At the r2SCAN+DMFT at 600 K, paramagnetic level, NiTi2O5 (space group Cmcm) (double counting: following, kelvin: 600) shows a paramagnetic DMFT band gap of 2.6 eV, a largest dynamically screened local magnetic moment along a single axis in the paramagnetic phase (DMFT) of 1.86 Bohr magnetons and a largest unscreened (instantaneous) local moment along one axis within DMFT of 1.90 Bohr magnetons.